Computed values

hexagonal Ta2AlC in P63/mmc, no. 194, vacancy-assisted vanadium migration, substitutional on the Al site, paired with V_Al by PBEsol on r2SCAN geometries -> μ(V) at the transition state 0 Bohr magnetons
tetragonal Nb4N3 in I4/mmm, no. 139, vanadium-for-Nb substitution, most favorable crystallographically distinct site by optB86b-vdW on r2SCAN geometries -> local magnetic moment on V 0 Bohr magnetons